Computed values

Q: What does optB86b-vdW give for Cd2LaInSi [I4mm]?
A: The electronic density of states near the Fermi level (within about 0.2 eV) is 0.573 states/eV per atom.

Q: What does GLLB-SC give for monoclinic TiCaP2O8 [C2/m] (+3.6% biaxial strain parallel to (100), zero out-of-plane strain)?
A: The calculated Eg is 4.40 eV.

Task: estimate the vdW-DF-C09 result for cubic IrTa7 [Im-3m].
Answer: Voigt-Reuss-Hill Poisson ratio ν_VRH 0.381, longitudinal sound velocity vl (polycrystalline) 4.216 km/s, transverse sound velocity vt of the polycrystalline aggregate 1.851 km/s and elastic-constant Debye temperature TD 241.7 K

Q: What does DFT-PBEsol give for Cr4InTe8 [F-43m] (spins up-up-down-down)?
A: The average distance from each atom to its closest neighbor is 2.695 angstrom.

Task: estimate the WC result for tetragonal RhFe4 [I4/m].
Answer: total magnetic moment per atom 2.16 μB per atom
Experimentally, Fe0.8Rh0.2 (alloy) has a saturation moment per atom of 2.42 μB.

Q: What does v2-sregTM give for cubic VBiF6 [Fm-3m] (remark: doubtful: the average over energy may be far from the value at the Fermi level itself, and can even change the other way)?
A: The electronic density of states near the Fermi level (within about 0.2 eV) is 1.006 states/eV per atom.

Task: estimate the HSE03 result for orthorhombic C10H6N4O4 [Fmmm].
Answer: calculated minimum direct band gap 2.776 eV

Task: estimate the DFT-r2SCAN result for monoclinic MoSe2 (molybdenum diselenide) [C2/m] ((100) in-plane biaxial strain of +1.5%).
Answer: calculated Eg 0.00 eV
As measured, unstrained MoSe2 (P63/mmc) has a band gap of 1.09 eV (indirect).

Task: estimate the DFT-PBEsol result for Na2CuBi3ZrS8 [C2/m].
Answer: hole effective mass mh* harmonically averaged over directions 0.375 m_0

Task: estimate the DFT-PBEsol result for trigonal MgRaSbH [P3m1].
Answer: electron band mass 0.25 m_0

Q: What does DFT-r2SCAN give for Nb4WMo3 [I4/mmm] (I4/mmm order with 50% unlike pairs)?
A: The mean atomic volume is 16.7 Å³ per atom.

Task: estimate the optB88-vdW result for monoclinic ZnGeO3 (zinc metagermanate) [P21/m] (remark: doubtful: it includes the strain energy of another functional's geometry).
Answer: formation energy per atom -1.60 eV atom⁻¹

Task: estimate the DFT-r2SCAN result for rorisite (CaFCl) [P4/nmm] (-2.4% biaxial strain in the (001) plane).
Answer: minimum optical phonon frequency ω_min at the Γ point (imaginary modes negative) 142.8 cm^-1

Task: estimate the evGW0@PBEsol result for tetragonal Cu4La4O4SSe3 [P4mm] ([110] axis strained uniaxially by +1.6%).
Answer: calculated Eg 2.68 eV

Q: What does r2SCAN+rVV10 give for trigonal Pt2WS4Se2 [P3m1]?
A: The ρ_calc is 7.977 g/cm^3, the average distance from each atom to its closest neighbor is 2.429 angstrom, the a-axis length is 3.503 angstrom, the cell parameter along the c axis is 16.85 angstrom and the average nearest-neighbor distance at the 6-coordinate W site is 2.513 angstrom.

Task: estimate the DFT-r2SCAN result for rhombohedral WTiCSi [R3m] ((0001) in-plane biaxial strain of -1.2%).
Answer: electronic density of states near the Fermi level (within about 0.2 eV) 0.743 states/eV per atom, average band velocity magnitude at EF 3.955 10⁵ m/s, energy relative to the unstrained structure 2.498 meV/atom and average in-plane stress (σxx + σyy)/2 (tensile > 0) -2.288 GPa

Task: estimate the DFT-r2SCAN result for orthorhombic Co4CO [Fdd2] (with the lattice vectors of Co4CN).
Answer: electronic density of states near the Fermi level (within about 0.4 eV) 0.824 states/eV per atom, spin polarisation in the vicinity of the Fermi level -45.36 % and largest local spin magnetic moment μ_spin 1.750 μB

Q: What does PBEsol+D3(BJ) give for Cd3GeO4 [P1]?
A: The formation energy per atom is -1.15 eV atom⁻¹.

Q: What does SevenNet-0 (machine-learned potential) give for tetragonal AgYSe2 [P-421m]?
A: The G_VRH is 20.71 GPa, the Hill-averaged Young's modulus is 54.51 GPa, the elastic constant C11 is 75.96 GPa, the elastic constant C12 is 40.23 GPa, the elastic constant C13 is 36.91 GPa and the elastic constant C33 is 66.52 GPa.

Task: estimate the PET-MAD-S 1.6 (machine-learned potential) result for monoclinic Al5Ag3 [Cm] ((001) in-plane biaxial strain of +1%).
Answer: mean atomic volume 16.5 Å³ per atom

Task: estimate the HSEsol result for CdZrN2 [I41/amd] (+1.5% uniaxial strain along [001]).
Answer: calculated Eg 1.38 eV

Q: What does TASK give for CaAu4In2 [I4/mmm]?
A: The calculated Eg is 0.00 eV.

Task: estimate the TPSS result for tetragonal Ga8P7Sb [I-42m] ((001) in-plane biaxial strain of +0.8%).
Answer: electron band mass 0.15 m_0

Q: What does DFT (LDA) give for C12H10As2Te2 [P1]?
A: The hole effective mass mh* harmonically averaged over directions is 0.873 m_0.

Q: What does DFT-r2SCAN give for monoclinic Ga4Sc5 [C2/m]?
A: The formation energy per atom is -0.58 eV atom⁻¹.

Q: What does DFT-HSE06 give for tetragonal CuCaTe2 [P4/mmm]?
A: The electronic density of states near the Fermi level (within about 0.2 eV) is 0.441 states/eV per atom and the average band velocity magnitude at EF is 6.279 10⁵ m/s.

Q: What does SevenNet-0 (machine-learned potential) give for monoclinic GaIn2As3 [C2/m] ((001) in-plane biaxial strain of +1%) (remark: doubtful: this method may have relaxed the cell to another structure than the given one)?
A: The mean atomic volume is 23.6 Å³ per atom.

Q: What does DFT-r2SCAN give for triclinic K2Sb2TeSe3 [P1] (with the lattice vectors of Rb2Sb2TeSe3)?
A: The electron band mass is 0.48 m_0.

Task: estimate the HSE06+D3 result for monoclinic C10H22Cl4Se2Sn [C2/c] (under 0.5 GPa pressure).
Answer: calculated minimum direct band gap 4.004 eV

Q: What does rev-vdW-DF2 give for hexagonal SbCl5 (antimony pentachloride) [P63/mmc]?
A: The calculated Eg is 1.25 eV.

Q: What does DFT (LDA) give for monoclinic MnSn2Se3S3 [Cm]?
A: The total magnetic moment per atom is 0.32 μB per atom.

Q: What does DFT-r2SCAN give for rhombohedral Zn2Hg3S5 [R3m]?
A: The mean atomic volume is 23.4 Å³ per atom.